First-principles data

compound & case & theory & remark & point-defect segregation energy from bulk CoSi (negative if exothermic) [eV] \\
\hline
diffusion of the Co vacancy along the coincidence interface of B20 CoSi(001) with Ti-terminated TiN(111) & 6:15 surface unit cells, twist angle 0°, in-plane strain in TiN of 1.5% and -2.4% & PBEsol & the same calculation in r2SCAN missed its lab check; an idealized interface; not relaxed in its magnetic state; the interface was relaxed in a higher electronic state & -0.22 \\